First-principles data

formula & symmetry & system & method & remark & result \\
\hline
Ni$_{4}$Pd$_{6}$RuFe & C2/m, no. 12 & - & HSE12 & - & DOS near E$_{F}$ (about ±0.4 eV) 0.305 states/eV per atom; near-E$_{F}$ spin polarization -43.40 %; max. atomic spin moment m$_{s}$ 3.715 μ_B; FePd$_{3}$Ni$_{2}$–RuPd$_{3}$Ni$_{2}$ mixing energy (Cmmm endmembers as reference) -248.1 meV/atom \\
InCu$_{2}$ScO$_{4}$ & R$\bar{3}$m, no. 166 & neutral O self-interstitial, 32-atom cell, chemical potentials of the pure elements & MACE-MPA-0 (machine-learned potential) & - & formation energy -0.44 eV \\
CaO$_{3}$ & Aea2, no. 41 & (100)-oriented surface, 11.3-Å-thick slab & BEEF-vdW & - & ionisation energy 4.98 eV \\
MoW$_{3}$N$_{4}$ & Pmn2$_{1}$, no. 31 & neutral interstitial B, 32-atom cell, chemical potentials of the pure elements & LAK & doubtful: it includes the strain energy of another functional's geometry & formation energy 2.66 eV \\
Al$_{5}$In$_{2}$AsSb$_{6}$ & Imm2, no. 44 & neutral interstitial O, periodic cell with 28 atoms & DD-r2SCANH & - & computed largest energy gap near the Fermi level 1.332 eV; computed gap between the highest occupied and lowest unoccupied levels 1.332 eV \\
Hg$_{3}$Cd$_{5}$Se$_{4}$Te$_{4}$ & Pm, no. 6 & Te-site P (site 1 of 4), 1/8 substitution & HSE06 & - & computed largest energy gap near the Fermi level 0.474 eV; computed gap between the highest occupied and lowest unoccupied levels 0.000 eV \\
HfSeTe & C2/m & sheet, 2 layers & HSE06+D3(BJ) & doubtful: this k-mesh is coarse for a metal & electron affinity χ 4.76 eV \\
Rh6Zn5B & Immm & (001) surface, 12.2 Å film & HSE06 & - & electron work function 4.58 eV \\